Within PBEsol, NbSiC2 (P3m1) (remark: doubtful: it includes the strain energy of another functional's geometry) is found to have a formation energy per atom of 0.03 eV atom⁻¹.
Within LDA, InGa3AlSbAs4 (Cm) (remark: doubtful: it includes the strain energy of another functional's geometry) is found to have a formation energy per atom of -0.26 eV atom⁻¹.